Calculated properties

Compound  Symmetry  System  Method  Calculated band gap [eV]  expt.
CdF₂  P4₂/mnm  -  DFT (PBE)  2.9  CdF2 (Fm-3m): band gap = 8.0 eV (approximate value)
CaGa₂  P6/mmm  relaxed from P6/mmm  r2SCAN meta-GGA  0.0  -
AsKMg  P4/nmm  -  GW (G0W0@LDA)  1.7  -
Pb2SiSe4  P21/c  +3% uniaxial strain along [001]  HSE06@PBE  2.3  -
BaCaO₆Zr₂  I4̄2m  -  DFT (PBEsol)  3.7  -
OSeTa  Pmn2₁  -  DFT (PBEsol)  0.0  -
CaCoNiP₂  I4̄m2  at the lattice parameters of CaCoNiAs₂  AM05  0.0  -
hexagonal Na₃Sb  -  +3% strain applied along the [11̄00] axis  GW (G0W0@PBEsol)  0.9  unstrained Na3Sb (α, P63/mmc): band gap = 1.1 eV